Calculated properties

| compound | space group | system | functional | result |
|---|---|---|---|---|
| sodium monosilicide | P3m1, trigonal | - | r2SCAN+D3(BJ) | enthalpy of formation 0.0 eV/atom |
| 9R-BaRuO3 | R-3m | -3.6% uniaxial strain along [11-20], other dimensions held | DFT-HSE06 | calculated band-gap energy 0.0 eV |